Measurements on CoFe (CuZn type, Pm-3m) find an ordered moment of 3 μB (for Fe, ordered state). According to PBEsol, CoFe in R3̄m has a near-Fermi-level density of states (DOS, window half-width ≈ 0.2 eV) of 1.297 states/eV per atom, an average Fermi velocity of 2.671 10⁵ m/s, a spin polarization near the Fermi level of -32.18 %, a largest local spin magnetic moment μ_spin of 2.376 μB and a ΔE relative to P21/m of 62.32 meV/atom.
According to PW91, Au₂AgSn in Amm2 (uniaxial [001] strain of +4.5%) has a near-Fermi-level density of states (DOS, window half-width ≈ 0.2 eV) of 0.282 states/eV per atom.
According to AM05, NaTl-type LiGa has a near-Fermi-level density of states (DOS, window half-width ≈ 0.2 eV) of 0.178 states/eV per atom, an average Fermi velocity of 5.396 10⁵ m/s, a Hill shear modulus of 33.60 GPa, a modulus of elasticity (Hill average) of 82.14 GPa, an elastic tensor component C11 of 71.53 GPa and an elastic tensor component C12 of 38.25 GPa.
At the PBE level, a 2D form of MoReSe₄ (at the lattice parameters of MoReS₄) shows a near-Fermi-level density of states (DOS, window half-width ≈ 0.2 eV) of 0.388 states/eV per atom.